Computed values

r²SCAN+U predicts that KAg2FeV2O8 (P-3) has a calculated density of 4.75 g/cm³ and a decomposition energy ΔEd (compound minus competing phases) of -6 meV per atom.

r²SCAN predicts that rubidium barium iodide (RbBa2I5) (P2_1/c) has a calculated density of 4.52 g/cm³, a decomposition energy ΔEd (compound minus competing phases) of -14 meV per atom and an energy of cohesion of 3.40 eV atom⁻¹.

r²SCAN gives the Zr-Zn-Al compound Zr2Zn2Al (Cmmm) a calculated density of 6.34 g/cm³, a decomposition energy ΔEd (compound minus competing phases) of 20 meV per atom, an energy of cohesion of 4.01 eV atom⁻¹ and a total DOS at the Fermi energy of 0.43 per eV per atom.

rev-vdW-DF2 predicts that Bi3Te2S (P-3m1) has a calculated density of 7.83 g/cm³, a decomposition energy ΔEd (compound minus competing phases) of 4 meV per atom and a total DOS at the Fermi energy of 0.04 per eV per atom. As measured, Bi3Te2S (P-3m1) has a density of 8.03 g/cm³ (sulphotsumoite, from X-ray cell).